First-principles data

compound; symmetry; system; observed; functional; remark; result
HfN8Si5; F-43m; -; -; SevenNet-0+D3(BJ) (machine-learned potential); -; "v_L (polycrystal) 9.061 km/s; transverse acoustic velocity v_T in polycrystalline form 4.336 km/s; elastic Debye temperature θ_D 693.9 K"
Ag2CdO4Si; I-4; -; -; MACE-MPA-0 (machine-learned potential); -; B_0 90 GPa
LaNi; Cmcm; -2% biaxial strain in the (001) plane; -; HSE06; -; "density of states N(E) averaged over approximately E_F ± 0.2 eV 0.626 states/eV per atom; average Fermi velocity 4.905 10⁵ m/s"
CoPt2Si4W2; P3m1; -; -; PBEsol; -; density of states N(E) averaged over approximately E_F ± 0.2 eV 0.500 states/eV per atom
cotunnite (PbCl2); Pnma; +1.5% shear strain between [010] and [100]; unstrained PbCl2 (Pnma): electronic permittivity 4.5 (square of refractive index), refractive index 2.22 (at 589 nm); r²SCAN; -; "lowest optical-branch frequency at the BZ center (negative for an imaginary mode) 24.54 cm^-1; mean electronic dielectric constant ε_∞ 4.556; orientationally averaged refractive index in the long-wavelength limit 2.134"
C8H6Te2; P21/c; -; -; r2SCAN+D3(BJ); without LO-TO splitting; highest phonon wavenumber at q = 0 (without LO–TO splitting) 3218 cm^-1
As3Ga2In4N3; P3m1; -; -; LAK; -; density of states N(E) averaged over approximately E_F ± 0.4 eV 0.108 states/eV per atom
HfV5Cr2; I4/mmm; -; -; r²SCAN; -; average volume per atom 13.7 Å³ per atom